{"formula": "monoclinic hafnium(IV) oxide", "sg": "No. 14", "case": "substitutional tin on the hafnium site (Sn(Hf)), defect charge of -2", "xc": "hybrid DFT (HSE06)", "7th shortest Sn–O interatomic distance [Å]": 2.58, "Sn–O stretching force constant for the 7th nearest O atom [eV/Å²]": 0.1}